First-principles data

Crystal	Symmetry	System	Method	HSE06 hole DOS mass [mₑ]
CuPt-type In0.5Ga0.5P	-	-	HSE06 with spin-orbit coupling where it matters, at 300 K	0.54
ZnBeS2	R3m	carriers: holes	HSE06 with spin-orbit coupling where it matters, at 300 K	0.97
Ag2InGaSeS3	P1	-	HSE06 with spin-orbit coupling where it matters, at 300 K	0.98
Cu2MgSnTe4	I-42m	-	HSE06 with spin-orbit coupling where it matters, at 300 K	0.67
Ag2HgGeTe2Se2	C2	-	HSE06 with spin-orbit coupling where it matters, at 300 K	0.43
sulvanite-type Cu3TaTe4	-	-	HSE06 with spin-orbit coupling where it matters, at 300 K	0.70
BaAg2SnS4	I222	-	HSE06 with spin-orbit coupling where it matters, at 300 K	0.50
MgHgSn2P4	I-4	-	HSE06 with spin-orbit coupling where it matters, at 300 K	0.83
CuGa2AsS2	I-4m2	-	HSE06 with spin-orbit coupling where it matters, at 300 K	0.77
GaAl4Sb5	Imm2	-	HSE06 with spin-orbit coupling where it matters, at 300 K	0.51
chalcopyrite BeSnP2	-	-	HSE06 with spin-orbit coupling where it matters, at 300 K	0.45